Computed values

Formula; Method; Remark; Allen-Feldman thermal conductivity at 300 K [W/(m K)]; Thermal diffusivity at 300 K [mm²/s]
Ge–Si–Se glass (29 at.% Ge, 18 at.% Si and 53 at.% Se); r2SCAN+rVV10; "a learned potential made the glass; this method failed its lab check; its conductivities tend to be low"; 0.171; 0.125